polar o-ZrO2 with 12.5% of the cations replaced by Dy and 3.12% of the O sites left vacant as compensation, stress-free, Zr28Dy4O62 SQS supercell, one configuration by r2SCAN+rVV10 (remark: not checked against measurements; a more distorted form of the stress-free polar phase is lower; 4f levels left out) => calculated band gap (counting any defect levels) 3.88 eV
tetragonal (P42/nmc) Hf0.5Zr0.5O2:La with La at a cation-site fraction of 12.5% and compensating V_O at an O-site fraction of 3.12%, on a (001) polar-phase template at 0% epitaxial strain, in its own energetically favored orientation, one Hf14Zr14La4O62 quasirandom configuration by r2SCAN+rVV10 (remark: not checked against measurements; the tetragonal cell is distorted, and is tetragonal only on average) => calculated band gap (counting any defect levels) 4.29 eV
perovskite SrTiO3 with 1 Sc for Ti and 1 Ta for Ti in 4 formula units, lowest arrangement found, stress-free, space group P1 by DD-PBE0 on r2SCAN+rVV10 geometries (remark: not checked against measurements; its symmetry isn't settled) => calculated band gap 3.96 eV
antipolar orthorhombic (Pbca) HfO2 doped with 6.25 cat.% Ce, on a (001) polar-phase template at +2% epitaxial strain, in its own energetically favored orientation, one Hf30Ce2O64 quasirandom configuration by r²SCAN (remark: not checked against measurements) => calculated band gap (counting any defect levels) 2.39 eV
wurtzite ZnO co-doped with Na (25% of cation sites) and Ga (25% of cation sites), zero stress, single Zn24Na12Ga12O48 SQS, lowest-energy unconstrained switching path found, 48 f.u. reversed by HSE06 on r2SCAN+rVV10 geometries => calculated band gap (at the transition state) 1.96 eV
HfO2 with the tetragonal P42/nmc structure, epitaxially strained to the (011) plane of the polar phase at 0% biaxial strain, in its own lowest-energy orientation by HSE06 on r2SCAN+rVV10 geometries (remark: not checked against measurements) => calculated band gap 6.36 eV
orthorhombic antipolar ZrO2 (space group No. 61, Pbca) containing magnesium on 3.12% of its cation sites and charge-balancing oxygen vacancies on 1.56% of its O sites, on a (001) polar-phase template at -2% epitaxial strain, in its own energetically favored orientation, one Zr31MgO63 quasirandom configuration by GGA-PBEsol (remark: not checked against measurements) => calculated band gap (counting any defect levels) 3.67 eV
lanthanum-doped wurtzite GaN (33.3% of cation sites), (0001) film, +3% biaxial strain, one Ga32La16N48 SQS by HSE06 on r2SCAN+rVV10 geometries (remark: this method missed its lab check) => calculated band gap (counting any defect levels) 2.24 eV
polar orthorhombic (Pca21) Hf0.5Zr0.5O2 with Ca on 9.38% of the cation sites and compensating vacancies on 4.69% of the O sites, stress-free, one quasi-random Zr15Hf14Ca3O61 cell, lowest unconstrained path found for polarization reversal in 32 formula units by HSE06 on r2SCAN+rVV10 geometries (remark: a more distorted form of the stress-free polar phase is lower) => calculated band gap (at the transition state) 5.26 eV
polar o-HfO2 with 12.5% of the cations replaced by Sm and 3.12% of the O sites left vacant as compensation, stress-free, Hf28Sm4O62 SQS supercell, one configuration by HSE (remark: not checked against measurements; 4f levels left out) => calculated band gap (counting any defect levels) 5.38 eV
zinc-blende-type AlN alloyed with Li and Ti at cation fractions of 4.17% and 8.33%, respectively, stress-free, Al42Ti4Li2N48 SQS supercell, one configuration by HSE06 on r2SCAN+rVV10 geometries (remark: this method missed its lab check) => calculated band gap (counting any defect levels) 2.23 eV
antipolar orthorhombic (Pbca) Hf0.5Zr0.5O2 with Al on 6.25% of the cation sites and compensating vacancies on 1.56% of the O sites, clamped to the polar phase's (111) plane at +2% biaxial strain, in its own lowest orientation, one quasi-random Hf15Zr15Al2O63 cell by HSE06 on r2SCAN+rVV10 geometries (remark: not checked against measurements) => calculated band gap (counting any defect levels) 5.41 eV